At the HSE06-D3(BJ)//r2SCAN+rVV10 level, the etch step (*Si)(*SiH)SiF2 + HF(g) + NH3(g) → (*Si)SiF3 + *SiH2 + NH3(g) (HF breaking the Si-Si chain bond, with NH3 as the proton's relay; once the site has reacted with 1 HF) on H-Si(110) surface with each top Si atom singly terminated (cell area 1.25 nm²) (remark: its k-points omit Γ, so the gap may be too wide) shows a computed E<sub>gap</sub> (thin slab, incl. surface states, before reaction) of 2.49 eV, an E<sub>HOMO</sub> − E<sub>vac</sub> of the slab before reaction of -5.75 eV, a lowest unoccupied level of the slab relative to the vacuum level before reaction of -3.26 eV, a computed HOMO–LUMO gap of the thin slab after the step (including surface states, any gaseous product removed) of 2.50 eV, a vacuum-referenced energy of the slab's highest occupied state after reaction and desorption of any volatile product of -5.80 eV and a vacuum-aligned lowest unoccupied level of the product slab, free of gaseous products of -3.30 eV.
According to HSE06-D3(BJ)//r2SCAN+rVV10, the reaction O-H* + SiH2I2 → O-SiHI2* + H2 (first ligand exchange) on OH-terminated amorphous SiO<sub>2</sub> (4.1 OH nm⁻²) (cell area 1.45 nm²) (remark: one patch of a glass that a learned potential made) has a computed energy gap of the unreacted thin slab including surface states of 7.32 eV, an E<sub>HOMO</sub> − E<sub>vac</sub> of the slab before the reaction step of -9.09 eV, a slab LUMO energy relative to vacuum before the reaction step of -1.78 eV, a computed gap between the highest occupied and lowest unoccupied levels of the thin slab at the transition state (surface states included) of 4.75 eV, a computed post-reaction bandgap of the thin slab with surface states included and any volatile product desorbed of 5.57 eV and a vacuum-referenced highest occupied level of the reacted slab once any volatile product has desorbed of -7.55 eV.
At the HSE06-D3(BJ)//r2SCAN+rVV10 level, the etch step (*N)3Si(NH2) + HCl(g) → (*N)3SiCl + NH3(g) (HCl replacing NH2) on a-Si<sub>3</sub>N<sub>4</sub> surface model with 4.3 NH<sub>2</sub> sites and 4.3 NH sites per nm² (Si site with initial Si-N bond lengths of 1.73, 1.73, 1.79 and 1.79 Å, cleavage of the 1.73 Å bond, 1.16 nm² surface cell) (remark: one patch of a glass that a learned potential made; one site of one small amorphous model; the surface is metastable, as it has a lower form) shows a computed E<sub>gap</sub> (thin slab, incl. surface states, before reaction) of 4.34 eV, an E<sub>HOMO</sub> − E<sub>vac</sub> of the slab before reaction of -5.17 eV and a lowest unoccupied level of the slab relative to the vacuum level before reaction of -0.83 eV.
According to HSE06-D3(BJ)//r2SCAN+rVV10, the etch step (*Ge)(*GeH)2GeH + HF(g) → (*Ge)(*GeH)2GeF + H2(g) (HF replacing H) on Ge(110), with one H on each top Ge atom (1.36 nm² cell) (remark: its k-points omit Γ, so the gap may be too wide) has a computed E<sub>gap</sub> (thin slab, incl. surface states, before reaction) of 2.47 eV, an E<sub>HOMO</sub> − E<sub>vac</sub> of the slab before reaction of -5.13 eV, a lowest unoccupied level of the slab relative to the vacuum level before reaction of -2.66 eV, a computed gap between the highest occupied and lowest unoccupied levels of the thin slab at the TS, including surface states of 2.30 eV, a computed HOMO–LUMO gap of the thin slab after the step (including surface states, any gaseous product removed) of 2.47 eV and a vacuum-referenced energy of the slab's highest occupied state after reaction and desorption of any volatile product of -5.36 eV.
According to HSE06-D3(BJ)//r2SCAN+rVV10, the reaction O-H* + GaMe3 → O-GaMe2* + CH4 (first ligand exchange) on hydroxylated monoclinic HfO2(001), with 7.6 bridging OH per nm² (1.06 nm² cell) has a computed energy gap of the unreacted thin slab including surface states of 5.94 eV, an E<sub>HOMO</sub> − E<sub>vac</sub> of the slab before the reaction step of -7.85 eV, a slab LUMO energy relative to vacuum before the reaction step of -1.92 eV, a computed gap between the highest occupied and lowest unoccupied levels of the thin slab at the transition state (surface states included) of 5.30 eV, a computed post-reaction bandgap of the thin slab with surface states included and any volatile product desorbed of 5.49 eV and a vacuum-referenced highest occupied level of the reacted slab once any volatile product has desorbed of -7.14 eV.
At the HSE06-D3(BJ)//r2SCAN+rVV10 level, the reaction CH3* + H* → CH2* + H2(g) (elimination from an adsorbed fragment; the group's H leaves with the other site's H, and its C atom bonds to that site) at two neighbouring top atoms (Si-CH3 and Si-H) on otherwise hydrogen-terminated 4H-SiC(0001) surface (cell area 0.98 nm²) (remark: its k-points omit Γ, so the gap may be too wide) shows a computed energy gap of the unreacted thin slab including surface states of 3.76 eV, an E<sub>HOMO</sub> − E<sub>vac</sub> of the slab before the reaction step of -6.37 eV, a slab LUMO energy relative to vacuum before the reaction step of -2.62 eV, a computed gap between the highest occupied and lowest unoccupied levels of the thin slab at the transition state (surface states included) of 3.15 eV, a computed post-reaction bandgap of the thin slab with surface states included and any volatile product desorbed of 3.65 eV and a vacuum-referenced highest occupied level of the reacted slab once any volatile product has desorbed of -6.31 eV.
At the HSE06-D3(BJ)//r2SCAN+rVV10 level, the reaction N-AlMe(OiPr)* + N → N-AlMe(OCMe2)* + NH (hydrogen abstraction by a radical; following N-H* + AlMe2(OiPr) → N-AlMe(OiPr)* + CH4; the grafted Al is bonded to one N and one NH2 of the surface) on AlN(10-10), with one NH2 on each top Al and one H on each top N (0.93 nm² cell) shows a computed energy gap of the unreacted thin slab including surface states of 4.92 eV, an E<sub>HOMO</sub> − E<sub>vac</sub> of the slab before the reaction step of -5.89 eV, a slab LUMO energy relative to vacuum before the reaction step of -0.97 eV, a computed gap between the highest occupied and lowest unoccupied levels of the thin slab at the transition state (surface states included) of 2.74 eV, a computed post-reaction bandgap of the thin slab with surface states included and any volatile product desorbed of 2.82 eV and a vacuum-referenced highest occupied level of the reacted slab once any volatile product has desorbed of -3.98 eV.
At the HSE06-D3(BJ)//r2SCAN+rVV10 level, the reaction GeH3SiH3(g) + H* → GeH3* + SiH4(g) (exchange with a surface group; the molecule's Ge atom gives one of its own H atoms to the leaving group, and takes the surface's) at a surface Ge atom next to Ge on Si(001)-2×1 with H termination (cell area 2.36 nm²) (remark: its k-points omit Γ, so the gap may be too wide) shows a computed energy gap of the unreacted thin slab including surface states of 2.42 eV, an E<sub>HOMO</sub> − E<sub>vac</sub> of the slab before the reaction step of -5.62 eV, a slab LUMO energy relative to vacuum before the reaction step of -3.20 eV, a computed post-reaction bandgap of the thin slab with surface states included and any volatile product desorbed of 2.42 eV, a vacuum-referenced highest occupied level of the reacted slab once any volatile product has desorbed of -5.61 eV and a lowest unoccupied energy level of the product slab with respect to vacuum, without any gaseous by-product of -3.19 eV.
According to HSE06-D3(BJ)//r2SCAN+rVV10, a neutral O atom on C's site in H-covered 4H-SiC(000-1) (0.98 nm² cell) (remark: a state is metallic, and so sensitive to the k-mesh; its electronic state is in doubt; its k-points omit Γ, so the gap may be too wide) has a computed gap of the thin slab with its surface states (with O in the top atomic layer, without that site's H) of 0.07 eV.
At the HSE06-D3(BJ)//r2SCAN+rVV10 level, the reaction Be (adatom) + In (top layer) → Be (top layer) + In (adatom) (incorporation of an adatom) on clean InP(110) surface (cell area 1.47 nm²) (remark: its k-points omit Γ, so the gap may be too wide) shows a computed gap of the thin slab with its surface states (with Be as an adatom) of 2.08 eV, a highest occupied level of the slab (with Be as an adatom, relative to vacuum) of -5.45 eV, a lowest unoccupied level of the slab (with Be as an adatom, relative to vacuum) of -3.37 eV, a computed gap of the thin slab with its surface states (with Be in the top layer, and the In atom that it displaced as an adatom nearby) of 2.03 eV, a highest occupied level of the slab (with Be in the top layer, and the In atom that it displaced as an adatom nearby, relative to vacuum) of -5.43 eV and a lowest unoccupied level of the slab (with Be in the top layer, and the In atom that it displaced as an adatom nearby, relative to vacuum) of -3.40 eV.
At the HSE06-D3(BJ)//r2SCAN+rVV10 level, the etch step PF3(g) → F (on 2 Zn) + PF2 (on 1 O and 1 Zn) (PF3 breaking its P-F bond) on bare WZ ZnO (10-10) surface (cell area 1.34 nm²) shows a computed E<sub>gap</sub> (thin slab, incl. surface states, before reaction) of 2.51 eV, an E<sub>HOMO</sub> − E<sub>vac</sub> of the slab before reaction of -6.72 eV, a lowest unoccupied level of the slab relative to the vacuum level before reaction of -4.21 eV and a computed energy gap E<sub>g</sub> of the thin slab with its surface states after reaction, before product desorption of 2.55 eV.
At the HSE06-D3(BJ)//r2SCAN+rVV10 level, the etch step *InF2 + HCl(g) → *InF2-Cl + H (on 1 O) (HCl splitting its H-Cl bond) on fluorinated cubic bixbyite In<sub>2</sub>O<sub>3</sub>(111) (bridging F: 3.4 nm⁻²) (cell area 1.78 nm²) shows a computed E<sub>gap</sub> (thin slab, incl. surface states, before reaction) of 2.70 eV, an E<sub>HOMO</sub> − E<sub>vac</sub> of the slab before reaction of -7.98 eV, a lowest unoccupied level of the slab relative to the vacuum level before reaction of -5.27 eV and a computed energy gap E<sub>g</sub> of the thin slab with its surface states after reaction, before product desorption of 2.73 eV.